5-layer stack of BN in Ab Bc Cb Ba Ab stacking, registry given bottom first, anions in caps by LDA (remark: not checked against measurements) => vdW gap d_vdW between layers 1 and 2 from the bottom (atomic plane to atomic plane) 3.229 angstrom, vdW gap d_vdW between layers 2 and 3 from the bottom (atomic plane to atomic plane) 3.254 angstrom, vdW gap d_vdW between layers 3 and 4 from the bottom (atomic plane to atomic plane) 3.229 angstrom, vdW gap d_vdW between layers 4 and 5 from the bottom (atomic plane to atomic plane) 3.254 angstrom